First-principles data

| Crystal | Space group | System | Theory | Lowest optical phonon frequency at Γ (imaginary shown as negative) [cm⁻¹] |
|---|---|---|---|---|
| CdHgS₂ (cadmium mercury sulfide) | P-4m2 | pressurized to 8 GPa | AM05 | -29.49 |
| Zn₂Cd₃SSe₄ | Imm2 | (001) biaxial strain, ε = -0.75% | Stillinger-Weber (force field) | 65.14 |